{"compound": "Pt3Zn2Ga intermetallic", "space_group": "P4/mmm", "system": "(203)-oriented surface", "method": "r2SCAN+rVV10", "surface energy [J/m²]": 1.7}
{"compound": "Pr2BC2", "space_group": "I4/mmm", "system": "(101)-oriented surface", "method": "DFT (r2SCAN)", "surface energy [J/m²]": 1.4}
{"compound": "Rh3Ge2Sb", "space_group": "P6/mmm", "system": "(20-21)-oriented surface", "method": "r2SCAN+rVV10", "remark": "perhaps lowered by a distortion", "surface energy [J/m²]": 1.3}
{"compound": "Sc4Ir7Ge6", "space_group": "Im-3m", "system": "(211) surface", "method": "DFT (r2SCAN)", "surface energy [J/m²]": 1.9}
{"compound": "Fe8NiRh3 intermetallic", "space_group": "P4/mmm", "system": "(201)-oriented surface", "method": "DFT (r2SCAN)", "surface energy [J/m²]": 2.4}
{"compound": "LiAgGa2S4", "space_group": "I-4", "system": "(110) surface", "method": "r2SCAN+rVV10", "surface energy [J/m²]": 0.7}
{"compound": "ordered TaGe0.5Si1.5", "space_group": "P4mm", "system": "(101)-oriented surface", "method": "DFT (r2SCAN)", "surface energy [J/m²]": 2.1}
{"compound": "Ti2SiTe2", "space_group": "R-3m", "system": "(0001)-oriented surface", "method": "r2SCAN+rVV10", "surface energy [J/m²]": 0.2}